DFT results

Formula; Space group; Case; Method; Remark; Result
Si (silicon); -; As_{Si}–Te_{Si} center, M_tot = 1 μ_B at q = +2, M_tot = 0 μ_B at q = +1; DFT-HSE06; "it has rearranged away from the named sites; the pair isn't bound at some charges; other motions may carry the capture; one vibration describes it poorly; such barriers missed their lab check, and real ones can be far lower"; Marcus capture barrier (electron capture at charge +2) 0.34 eV
Ta (tantalum metal); Im-3m, #229; random distribution of Hf on the Ta sublattice, c = 3.0/100 per lattice site, no phonons, direction-averaged; PBEsol + Kubo-Greenwood; -; "residual resistivity 2.9 μΩ cm; residual resistivity per defect concentration 0.97 μΩ cm per % of sites"
splitting of surface-bound SiH3Cl into adsorbed SiH2Cl and one hydrogen adatom on the silicon-terminated (10-12) face of NbSi2 precovered with 5.2 iodine atoms per square nanometer; -; slab area 1.53 × 10⁻¹⁴ cm² per cell; harmonic transition-state theory on optB88-vdW//rev-vdW-DF2; "the same calculation in rev-vdW-DF2 missed its lab check on clean surfaces' barriers; the saddle has no imaginary mode on a rigid slab; the layer rearranges into a higher form than its reference, and a lower one may exist; getting through the layer probably has a higher barrier"; "log10 of the forward rate constant in s⁻¹ (200 °C) 8.8; log10 of the forward rate constant in s⁻¹ (300 °C) 9.2; log10 of the forward rate constant in s⁻¹ (400 °C) 9.5; log10 of the backward rate constant in s⁻¹ (300 °C, per site at unit coverages) 6.2; log10 of the reaction probability per collision from the gas (300 °C, if the layer doesn't block it) -1.5"
clean Cu(111); -; "N atom (bonded to 2 C and Hf; N-C 1.45 to 1.46 Å, N-Hf 2.06 Å) of intact adsorbed Hf(NEtMe)4, areal coverage of 0.67 per square nanometer"; PBEsol ΔSCF on r²SCAN+rVV10 geometries; "its lab check passed, but had no case like this; the hole is probably overscreened in this small cell; a charge-transfer final state, so the main line may lie higher"; core-level N 1s binding energy (from the Fermi level, calibrated to one measured line) 398.06 eV